DFT results

| Crystal | Case | Method | Remark | Result |
|---|---|---|---|---|
| a-In-Ga-O (cation ratio In:Ga = 1:5) | O atom (bonded to 1 In and 2 Ga; 3.96 Å from the defect) at an O vacancy holding one H (charge -1; as H on metal; the missing O was bonded to 3 Ga; nearest metals Ga at 1.8 Å, Ga at 1.8 Å, Ga at 2.6 Å, Ga at 3.4 Å and Ga at 3.5 Å) | r2SCAN meta-GGA | not checked against measurements; a learned potential made the glass; metals trap two of the electrons, and in HSE06 such forms are almost never as stable as charge +1; includes a lasting rearrangement of the glass; without the cell's charged background, about 0.2 eV higher per unit of positive charge; with the core hole its sign may differ | initial-state O 1s core-level binding energy shift relative to the O average in the defect-free film 0.33 eV; change in the atom's initial-state O 1s binding energy on introducing the defect 0.09 eV |
| Si-C bond breaking by aqueous F⁻/NH₄⁺ etchant in the Si(OSiH₃)(OH)₂-CH₃ cluster model of low-k carbon-doped oxide | associative reaction path, 1 M etchant as a preformed complex, 3 added explicit waters | ωB97M-V/C-PCM//B3LYP-D4 | this method missed its lab check | Δ‡G at 25 °C (greatest increase from the reactants or any preceding local minimum) 163.5 kJ mol⁻¹; log10 of the per-bond transition state theory rate in s⁻¹ at 25 °C with 1 M preformed etchant complex -15.8 |